First-principles data

According to DFT-r2SCAN, NaCr₂RhO₈ in C2/m has a Cr–O nearest-neighbor distance of 1.59 Å, a Rh–O nearest-neighbor distance of 1.96 Å and a Na–O nearest-neighbor distance of 2.40 Å.